4H-carborundum, Ta(Si), lowest-energy structure taken separately for each charge by r2SCAN (remark: not checked against measurements) -> lowest principal value of the elastic dipole (positive if it expands the crystal) (charge 0) 6.3 eV, middle principal value of the elastic dipole (positive if it expands the crystal) (charge 0) 13.0 eV, highest principal value of the elastic dipole (positive if it expands the crystal) (charge 0) 16.6 eV
monoclinic indium gallium zinc oxide (InGaZnO4) (space group P2/m, #10), Ga(Zn)-O(i) associate, no cation disorder, lowest-energy defect geometry at each charge by HSE06 (remark: the pair may not be bound; not checked against measurements) -> lowest principal value of the elastic dipole (positive if it expands the crystal) (charge +1, Fermi level at the valence band top) 9.3 eV, middle principal value of the elastic dipole (positive if it expands the crystal) (charge +1, Fermi level at the valence band top) 11.1 eV, highest principal value of the elastic dipole (positive if it expands the crystal) (charge +1, Fermi level at the valence band top) 18.7 eV
β-Ga2O3 (space group C2/m), In on Ga's site next to a vacancy of Ga, in its lowest form at each charge by r2SCAN (remark: the supercell may bias an open shell's anisotropy; not checked against measurements) -> lowest principal value of the elastic dipole (positive if it expands the crystal) (charge -1, Fermi level at the valence band top) 0.0 eV, middle principal value of the elastic dipole (positive if it expands the crystal) (charge -1, Fermi level at the valence band top) 6.0 eV, highest principal value of the elastic dipole (positive if it expands the crystal) (charge -1, Fermi level at the valence band top) 12.8 eV
elemental silicon (Si), Ag(Si), lowest-energy structure taken separately for each charge by r2SCAN (remark: the spin is unsure) -> lowest principal value of the elastic dipole (positive if it expands the crystal) (charge -1, Fermi level at the valence band top) -6.6 eV, middle principal value of the elastic dipole (positive if it expands the crystal) (charge -1, Fermi level at the valence band top) 6.3 eV, highest principal value of the elastic dipole (positive if it expands the crystal) (charge -1, Fermi level at the valence band top) 6.3 eV
α-quartz silicon(IV) oxide, Ag(Si), lowest-energy structure taken separately for each charge by DD-r2SCAN (remark: the supercell may bias an open shell's anisotropy; not checked against measurements) -> lowest principal value of the elastic dipole (positive if it expands the crystal) (charge -2, Fermi level at the valence band top) 1.3 eV, middle principal value of the elastic dipole (positive if it expands the crystal) (charge -2, Fermi level at the valence band top) 3.0 eV, highest principal value of the elastic dipole (positive if it expands the crystal) (charge -2, Fermi level at the valence band top) 10.3 eV
hexagonal La2O3 (space group P-3m1), Ge on La's site next to interstitial H, in its lowest form at each charge by HSE06 (remark: not checked against measurements) -> lowest principal value of the elastic dipole (positive if it expands the crystal) (charge +2, Fermi level at the valence band top) -5.5 eV, middle principal value of the elastic dipole (positive if it expands the crystal) (charge +2, Fermi level at the valence band top) -3.0 eV, highest principal value of the elastic dipole (positive if it expands the crystal) (charge +2, Fermi level at the valence band top) 8.8 eV
monoclinic hafnium(IV) oxide (space group P21/c, #14), Sr(Hf), lowest-energy structure taken separately for each charge by DD-r2SCAN (remark: not checked against measurements) -> lowest principal value of the elastic dipole (positive if it expands the crystal) (charge -2, Fermi level at the valence band top) 13.7 eV, middle principal value of the elastic dipole (positive if it expands the crystal) (charge -2, Fermi level at the valence band top) 18.9 eV, highest principal value of the elastic dipole (positive if it expands the crystal) (charge -2, Fermi level at the valence band top) 27.7 eV
monoclinic hafnium zirconate (HfZrO4) (space group Pc, #7), F(O)-Si(Hf) associate, ordered alloy, lowest-energy configuration for each charge state by DD-r2SCAN (remark: not checked against measurements) -> lowest principal value of the elastic dipole (positive if it expands the crystal) (charge -1, Fermi level at the valence band top) 1.2 eV, middle principal value of the elastic dipole (positive if it expands the crystal) (charge -1, Fermi level at the valence band top) 13.5 eV, highest principal value of the elastic dipole (positive if it expands the crystal) (charge -1, Fermi level at the valence band top) 16.4 eV